DFT results

Pt2Si in I4/mmm, free-standing 1.09 nm diameter [100] nanowire, 24 atoms per repeat, as Pt16Si8, 300 K, current along the wire by RPBE on rescaled r²SCAN geometries (remark: not checked against measurements) → ballistic conductance at E − EF = -0.2 eV 7.35 G₀, ballistic conductance at E − EF = -0.1 eV 7.26 G₀, ballistic conductance at E − EF = +0.1 eV 5.99 G₀, ballistic conductance at E − EF = +0.2 eV 5.02 G₀
tetragonal TaP (tantalum phosphide) in #109, freestanding 2.05-nm-diameter nanowire oriented along the [100] direction, 70 atoms per repeat, as Ta35P35, 300 K, current along the wire by RPBE on rescaled r²SCAN geometries (remark: not checked against measurements; partly reconstructed from the ideal cut; the k-mesh may miscount a channel) → ballistic conductance at E − EF = -0.2 eV 8.32 G₀, ballistic conductance at E − EF = -0.1 eV 8.65 G₀, ballistic conductance at E − EF = +0.1 eV 9.62 G₀, ballistic conductance at E − EF = +0.2 eV 9.89 G₀
orthorhombic TiSi2 (titanium disilicide) in #70, freestanding 2.03-nm-diameter nanowire oriented along the [100] direction, with a the shortest axis and c the longest, 111 atoms per repeat, as Ti37Si74, 300 K, current along the wire by RPBE on rescaled r²SCAN geometries (remark: not checked against measurements) → ballistic conductance Gb 20.3 G₀, area-specific ballistic conductance G_bal/A 0.474 ×10¹⁵ S/m², Sharvin conductance per unit area relative to the bulk value 0.717, ratio of electrical conductivity to that of the bulk for a common constant relaxation time 0.396
cubic AuAl2 (purple plague) in #225, freestanding 0.57-nm-diameter nanowire oriented along the [110] direction, 6 atoms per repeat, as Al4Au2, 300 K, current along the wire by RPBE on rescaled r²SCAN geometries (remark: not checked against measurements; partly reconstructed from the ideal cut; run without spin, though it may be magnetic) → ballistic conductance at E − EF = -0.2 eV 2.71 G₀, ballistic conductance at E − EF = -0.1 eV 1.19 G₀, ballistic conductance at E − EF = +0.1 eV 2.43 G₀, ballistic conductance at E − EF = +0.2 eV 3.00 G₀
cubic OsAl in #221, freestanding 0.96-nm-diameter nanowire oriented along the [111] direction, 28 atoms per repeat, as Al14Os14, 300 K, current along the wire by RPBE on rescaled r²SCAN geometries (remark: not checked against measurements; functionals differ widely on its moments) → ballistic conductance at E − EF = -0.2 eV 6.15 G₀, ballistic conductance at E − EF = -0.1 eV 6.66 G₀, ballistic conductance at E − EF = +0.1 eV 6.24 G₀, ballistic conductance at E − EF = +0.2 eV 5.03 G₀
orthorhombic ZrSi2 (zirconium disilicide) in #63, freestanding 0.42-nm-diameter nanowire oriented along the [001] direction, 3 atoms per repeat, as ZrSi2, 300 K, current along the wire by r2SCAN (remark: not checked against measurements; magnetic here, unlike the bulk, perhaps spuriously; another spin state competes) → ballistic conductance Gb 1.42 G₀, area-specific ballistic conductance G_bal/A 0.802 ×10¹⁵ S/m², Sharvin conductance per unit area relative to the bulk value 2.14, ratio of electrical conductivity to that of the bulk for a common constant relaxation time 1.48, G↑/(G↑ + G↓) in the ballistic limit (↑ = majority spin) 65 %
trigonal Pd2Al3 in #164, freestanding 1.2-nm-diameter nanowire oriented along the [2-1-10] direction, 30 atoms per repeat, as Al18Pd12, 300 K, current along the wire by r2SCAN (remark: not checked against measurements) → ballistic conductance Gb 6.34 G₀, area-specific ballistic conductance G_bal/A 0.434 ×10¹⁵ S/m², Sharvin conductance per unit area relative to the bulk value 0.807, ratio of electrical conductivity to that of the bulk for a common constant relaxation time 0.505
CoAl in Pm-3m, free-standing 2.11 nm diameter [100] nanowire, 88 atoms per repeat, as Al44Co44, 300 K, current along the wire by PBEsol (remark: not checked against measurements; another spin state competes) → ballistic conductance Gb 24.5 G₀, area-specific ballistic conductance G_bal/A 0.540 ×10¹⁵ S/m², Sharvin conductance per unit area relative to the bulk value 1.11, ratio of electrical conductivity to that of the bulk for a common constant relaxation time 0.704, G↑/(G↑ + G↓) in the ballistic limit (↑ = majority spin) 54 %